Calculated properties

[Y(C4H5O6)(H2O)6]²⁺ = [Y(C4H4O6)(H2O)5]⁺ + H2O + H⁺ (aqueous), ligand, in any protonation state: L-tartrate by ωB97M-V/SMD//B3LYP-D4 with no outer waters and a literature proton hydration energy (remark: this method missed its lab check; the method's mean absolute error on like measurements is 4.1 log units) => acid ionization constant (pK_a) at 25 °C -2.0, standard Gibbs free energy change for the reaction at 25 °C -11.6 kJ mol⁻¹
[Mn(C2H8N2)(H2O)4]²⁺ = [Mn(C2H8N2)(OH)(H2O)2]⁺ + H2O + H⁺ (aqueous), ligand, in any protonation state: ethylenediamine by LC-ωPBE-D3(BJ)/SMD//B3LYP-D4 with no outer waters and a literature proton hydration energy (remark: the same calculation in ωB97M-V/SMD missed its lab check; the method's mean absolute error on like measurements is 4.1 log units) => acid ionization constant (pK_a) at 25 °C 12.1
H⁺ dissociation from aqueous [Te(HPO4)(OH)5]⁻ to form [Te(PO4)(OH)5]²⁻, ligand, in any protonation state: phosphate by LC-ωPBE-D3(BJ)/SMD//B3LYP-D4 with no outer waters and a literature proton hydration energy (remark: the same calculation in ωB97M-V/SMD missed its lab check; the method's mean absolute error on like measurements is 4.1 log units) => acid ionization constant (pK_a) at 25 °C 8.9
aqueous deprotonation reaction [Ba(H3SiO4)(H2O)8]⁺ → [Ba(H2SiO4)(H2O)8] + H⁺, ligand, in any protonation state: silicate by ωB97M-V/SMD//B3LYP-D4 with no outer waters and a literature proton hydration energy (remark: this method missed its lab check; the method's mean absolute error on like measurements is 4.1 log units) => acid ionization constant (pK_a) at 25 °C 15.0, standard Gibbs free energy change for the reaction at 25 °C 85.4 kJ mol⁻¹
aqueous deprotonation reaction [Pb(H3SiO4)(H2O)3]⁺ → [Pb(H3SiO4)(OH)(H2O)2] + H⁺, ligand, in any protonation state: silicate by ωB97M-V/C-PCM//B3LYP-D4 with no outer waters and a literature proton hydration energy (remark: the same calculation in ωB97M-V/SMD missed its lab check) => acid ionization constant (pK_a) at 25 °C 3.3
protolytic equilibrium [MoO2(C3H3O4)2(H2O)] ⇌ [MoO2(C3H2O4)(C3H3O4)(H2O)]⁻ + H⁺ in aqueous medium, ligand, in any protonation state: malonate by PBE0-D3(BJ)/SMD//B3LYP-D4 with no outer waters and a literature proton hydration energy (remark: the same calculation in ωB97M-V/SMD missed its lab check; the method's mean absolute error on like measurements is 4.1 log units) => acid ionization constant (pK_a) at 25 °C -3.1
[In(C2HO4)(H2O)5]²⁺ = [In(C2O4)(H2O)4]⁺ + H2O + H⁺ (aqueous), ligand, in any protonation state: oxalate by DLPNO-CCSD(T)/CBS//B3LYP-D4 plus ωB97M-V/SMD solvation with no outer waters and a literature proton hydration energy (remark: the same calculation in ωB97M-V/SMD missed its lab check; the method's mean absolute error on like measurements is 4.4 log units) => acid ionization constant (pK_a) at 25 °C -6.2
addition of H2O to aqueous [Sb(H3SiO4)(OH)2] with loss of H⁺ to form [Sb(H2SiO4)(OH)2(H2O)]⁻, ligand, in any protonation state: silicate by r²SCAN-D4/SMD//B3LYP-D4 with 12 explicit outer waters (remark: the same calculation in ωB97M-V/SMD missed its lab check; the method's mean absolute error on like measurements is 2.6 log units) => acid ionization constant (pK_a) at 25 °C 7.9